DFT results

- a Si dangling bond (backed by two C and one O) near the interface of SiO2 on 3C-SiC(001), 0.8 Å into the 3C-SiC from interface 1, total charge 0, reaction: Si• + H2 → Si-H + H: r²SCAN+rVV10 (remark: one path at one site in one model; the reactants have a lower arrangement; the same calculation in HSE06 missed its lab check) E_IS − E(DB⁰) − E(H₂, gas) 0.68 eV